1. cubic Rh (rhodium) (Fm-3m), manganese as a solute on the (111) face, unreconstructed, with the B step (close-packed, with a triangular microfacet), on the vicinal (332) surface with terraces 12.3 Å wide, one Mn per 8.0 Å of step, with Mn in place of a top-layer Rh atom at the step's foot: LDA on rescaled PBEsol geometries magnetic moment on the Mn atom 2.5 μ_B